Computed values

formula & space group & system & method & remark & result \\
\hline
MnGe$_7$SeTe$_7$ & Cm & - & HSE & - & largest spin moment on one atom 4.476 μB \\
V$_2$Co & I4/mcm & - & PET-OMat-S (machine-learned potential) & - & shear modulus (Hill average) 65.99 GPa; Young's modulus (Hill average) 178.6 GPa; elastic constant C11 275.6 GPa; elastic constant C12 183.1 GPa; elastic constant C13 135.7 GPa; elastic constant C33 368.5 GPa \\
C$_3$H$_6$CrN$_2$O$_6$ & P2$_1$/m & P = 2 GPa & rVV10 & - & theoretical smallest direct gap 1.267 eV \\
Cu$_2$HgGa$_2$S$_5$ & Cm & - & MACE-MPA-0 (machine-learned potential) & - & bulk modulus 63 GPa \\
Li2BrI & P4/mmm & - & PBEsol+D3 & doubtful & hole mass (harmonic mean over directions) 0.784 m_e \\
KRhS2 & R3m & - & BEEF-vdW & - & electron effective mass 0.46 electron masses \\
AcCd$_2$BiO$_6$ & R3 & under biaxial strain of -2.4% in the (0001) plane & HSE & - & theoretical smallest direct gap 2.461 eV; hole mass (harmonic mean over directions) 2.890 m_e; energy relative to the unstrained cell 12.97 meV/atom; mean in-plane stress, positive in tension -5.591 GPa \\
Ru$_4$CuNi & P3m1 & - & r2SCAN+rVV10 & - & theoretical band gap 0.00 eV \\
Pb2CaNP & P4/mmm & - & PET-OMat-S (machine-learned potential) & - & shear modulus (Hill average) 19.74 GPa; Young's modulus (Hill average) 53.21 GPa; elastic constant C11 83.16 GPa; elastic constant C12 47.66 GPa; elastic constant C13 37.19 GPa; elastic constant C33 117.1 GPa \\
CH$_2$ClI & Pna2$_1$ & P = 4 GPa & r2SCAN+D3(BJ) & without LO-TO splitting & highest zone-center phonon 3223 cm⁻¹ \\
Ta3Cu2 & I4/mmm & - & rev-vdW-DF2 & - & density of states within about 0.2 eV of the Fermi level 0.569 states/eV per atom \\
BaAl$_2$Ga$_2$O$_7$ & P6$_3$/m & P = 4.5 GPa & GGA-PBEsol & - & volume 11.9 Å³ per atom \\